DFT results

| crystal | case | functional | remark | standard ΔG at 25 °C [kJ/mol] |
|---|---|---|---|---|
| aqueous conversion of [Ru(OH)4(H2O)2] (octahedral, triplet) to [Ru(OH)4(H2O)] (trigonal bipyramidal, singlet) | balanced by liquid water | PBE0-D3(BJ)/SMD//B3LYP-D4 with no outer waters | not checked against measurements | -0.7 |
| the aqueous conversion of [Sr(C2H3O2)(H2O)8]⁺ (capped square antiprismatic, singlet, ligand bound by 1 carboxyl O) to [Sr(C2H3O2)(H2O)6]⁺ (dodecahedral, singlet, ligand bound by 2 carboxyl O) | balanced by liquid water; ligand, in any protonation state: acetate | LC-ωPBE-D3(BJ)/SMD//B3LYP-D4 with no outer waters | not checked against measurements | -19.3 |
| aqueous conversion of [Sc(OH)4(H2O)2]⁻ (distorted octahedral, singlet) to [Sc(OH)4(H2O)]⁻ (trigonal bipyramidal, singlet) | balanced by liquid water | ωB97M-V/SMD//B3LYP-D4 with no outer waters | not checked against measurements | -15.8 |
| the aqueous conversion of [Sn(OH)4(H2O)2] (distorted octahedral, singlet) to [Sn(OH)4(H2O)] (trigonal bipyramidal, singlet) | balanced by liquid water | LC-ωPBE-D3(BJ)/SMD//B3LYP-D4 with no outer waters | not checked against measurements | 1.5 |
| the aqueous conversion of [Co(CH3S)(H2O)5]⁺ (octahedral, quartet, ligand bound by 1 thiol S) to [Co(CH3S)(H2O)3]⁺ (tetrahedral, quartet, ligand bound by 1 thiol S) | balanced by liquid water; ligand, in any protonation state: methanethiolate | LC-ωPBE-D3(BJ)/SMD//B3LYP-D4 with no outer waters | not checked against measurements | -1.7 |
| the aqueous conversion of [ReOF5(H2O)] (pentagonal bipyramidal, singlet) to [ReOF5] (octahedral, singlet) | balanced by liquid water | ωB97M-V/SMD//B3LYP-D4 with 12 explicit outer waters and a learned potential's vibrations | not checked against measurements; unsure by about 10 kJ/mol; a species often fell apart among outer waters | 30.0 |
| aqueous conversion of [Zn(C2H7NO)2(H2O)2]²⁺ (octahedral, singlet, ligand bound by 2 alcohol OH and 2 amine N, protonated at coordinated alcohol O ×2) to [Zn(C2H7NO)2(H2O)]²⁺ (trigonal bipyramidal, singlet, ligand bound by 2 alcohol OH and 2 amine N, protonated at coordinated alcohol O ×2) | balanced by liquid water; ligand, in any protonation state: ethanolamine | LC-ωPBE-D3(BJ)/SMD//B3LYP-D4 with no outer waters | not checked against measurements | -4.0 |
| aqueous conversion of [Ru(SO4)(H2O)5]⁺ (octahedral, doublet, ligand bound by 1 sulfuryl O) to [Ru(HSO4)(OH)(H2O)4]⁺ (octahedral, doublet, ligand bound by 1 sulfuryl O, protonated at sulfuryl O) | balanced by liquid water; ligand, in any protonation state: sulfate | r²SCAN-D4/SMD//B3LYP-D4 with no outer waters | not checked against measurements | 7.7 |
| aqueous conversion of [WO2(H3SiO4)2(H2O)2] (distorted octahedral, singlet, ligand bound by 2 O, protonated at O ×6) to [WO(H3SiO4)2(OH)2(H2O)] (octahedral, singlet, ligand bound by 2 O, protonated at O ×6) | balanced by liquid water; ligand, in any protonation state: silicate | LC-ωPBE-D3(BJ)/SMD//B3LYP-D4 with no outer waters | not checked against measurements | -0.1 |
| aqueous conversion of [NiCl3(H2O)3] (octahedral, doublet) to [NiCl3(H2O)2] (square pyramidal, doublet) | balanced by liquid water | ωB97M-V/SMD//B3LYP-D4 with no outer waters | not checked against measurements; spin-contaminated | 18.5 |
| aqueous conversion of [TeF2(OH)2] (seesaw, singlet) to [TeF2(OH)2(H2O)] (square pyramidal, singlet) | balanced by liquid water | PBE0-D3(BJ)/SMD//B3LYP-D4 with no outer waters | not checked against measurements | 9.2 |
| the aqueous conversion of [CuF2(H2O)2]⁻ (tetrahedral, singlet) to [CuF2]⁻ (linear, singlet) | balanced by liquid water | ωB97M-V/SMD//B3LYP-D4 with 12 explicit outer waters and a learned potential's vibrations | not checked against measurements; unsure by about 10 kJ/mol | 5.0 |